## orthorhombic LaFCl2 (Cmcm)
HSE06+D3 results
volume per atom: 24.5 Å³ per atom

## trigonal NaCuTiF6 (P312)
DFT (r2SCAN) results
volume per atom: 12.0 Å³ per atom

## monoclinic SnSi3Ge2C2 (Pm)
PET-OMat-S (machine-learned potential) results
volume per atom: 16.1 Å³ per atom

## rhombohedral LaYAsSb (R3m)
DFT (PBEsol) results
volume per atom: 28.4 Å³ per atom

## hexagonal NiSn3 (P63/m)
DFT (r2SCAN) results
volume per atom: 21.8 Å³ per atom

## orthorhombic Y2CuO4 (Cmce)
DFT (r2SCAN) results
volume per atom: 12.4 Å³ per atom

## In3GaAl4Sb3As5 (Pm)
MACE-MPA-0 (machine-learned potential) results
volume per atom: 27.9 Å³ per atom

## monoclinic In3Bi3Te5Se (Cm)
DFT (r2SCAN) results
volume per atom: 34.7 Å³ per atom

## orthorhombic Au4CuGa (Cmmm)
DFT (r2SCAN) results
volume per atom: 16.1 Å³ per atom

## tetragonal In4Sc2Ag5Pd (I4mm)
DFT (PBEsol) results
volume per atom: 19.2 Å³ per atom

## AgHg2GaS2Se2 (Cm)
BEEF-vdW results
volume per atom: 27.3 Å³ per atom

## orthorhombic NaLi2Sc6Nb3N12 (Fmm2)
MACE-MPA-0 (machine-learned potential) results
volume per atom: 11.3 Å³ per atom